Calculated properties

crystal & symmetry & case & functional & remark & result \\
\hline
AgYMg$_4$(001) surface & #51 & 22.9 Å thick & LDA & doubtful: it includes the strain energy of another functional's geometry & specific surface energy 1.16 J/m^2 \\
Bi$_3$Sb$_3$S$_4$Te$_5$ & #1 & 2D sheet, 2-layer slab & r²SCAN+D3(BJ) & - & mean nearest-neighbour (NN) spacing 2.817 Å; thickness excluding van der Waals radii 17.28 Å; average layer-to-layer distance 10.03 Å \\
Zn$_3$RhCa$_3$ & #2 & - & HISS & - & density of states within about 0.4 eV of the Fermi energy 0.462 states/eV per atom \\
NaZr2AsTe2 & R-3m & Ta substituting for Zr, 1 in 8 & MS0 & doubtful: it includes the strain energy of another functional's geometry & ΔE$_{sub}$ 2.24 eV \\
Cu$_3$AsS$_2$Se$_2$ & #5 & substitutional tin impurity at the arsenic site ($\mathrm{Sn_{As}}$), substituted fraction x = 1/4 & r2SCAN & - & a 12.09 Å; lattice constant b 5.420 Å; c lattice constant 5.436 Å; average distance from the dopant site to its 4 nearest neighbors 2.486 Å; volume change per atom 1.286 % \\
NbRhSi & Pnma & neutral Rh vacancy, 24-atom cell & HSE06 & - & density of states within about 0.4 eV of the Fermi energy 0.316 states/eV per atom \\
Ag2HgSiS4 & Pmn21 & Au substituting for Hg, 1 in 4 & HSE06 & - & calculated max. energy gap near E$_F$ 1.725 eV; calculated E$_{LUMO}$ − E$_{HOMO}$ 0.000 eV \\
CdNa$_2$SiS$_4$ & #121 & - & r²SCAN+D3(BJ) & - & calculated energy gap 3.06 eV \\
SnGeTe2 & Pmc21 & - & rVV10 & - & ΔH$_f$ -0.17 eV/atom \\
InRuO$_4$ & - & (001)-oriented film, roughly 8 angstroms thick, using the ordered phase's crystallographic axes, outermost oxygen atoms replaced by sulfur & PBEsol & - & total magnetic moment per atom 0.02 μB per atom \\
RuWTaTi & #99 & neutral titanium vacancy ($\mathrm{V_{Ti}}$), 32-atom cell, chemical potentials of the pure elements & PBEsol & - & ΔE$_f$ 4.67 eV \\
GaZr$_4$C$_2$ & #63 & substitutional tantalum impurity at the zirconium site ($\mathrm{Ta_{Zr}}$) (4-fold site), substituted fraction x = 1/24 & HSE06 & - & ΔE$_{sub}$ 0.93 eV \\